Q: What does r2SCAN give for UBi2O6 (space group P-3m1, trigonal) (+2% (0001) biaxial strain)?
A: The V/N is 14.2 Å³ per atom.

Q: What does SCAN+rVV10 give for C4H3As3 (space group Pc)?
A: The calculated band gap is 2.23 eV.